crystal	system	method	internuclear distance R(Hf-O) of the ruptured bond in the reaction product [Å]	MBO(Hf···O) for the cleaved bond in the product	Hf-O distance in the product (new bond) [Å]	Mayer's bond order for the new hafnium-oxygen bond in the reaction product	Si-O distance in the product (new bond) [Å]	Mayer's bond order for the new silicon-oxygen bond in the reaction product
gas-phase reaction Hf(CH3O)(MeCp)2(CH3) + cyclo[OSiH2OSiH2OSiH2] → Hf(OSiH2OSiH2OSiH2OCH3)(MeCp)2(CH3)	second reactant: a molecular model of a siloxane ring of three Si; surface modeled: silica	ωB97X-D3(BJ)	4.50	0.00	1.99	0.87	1.64	1.15